Computed values

formula	space group	case	theory	remark	energy of substitution [eV]
Ti2MnSe6	C2/m, #12	vanadium at the Ti position, 1 in 6	hybrid DFT (HSE06)	doubtful: it includes the strain energy of another functional's geometry	1.03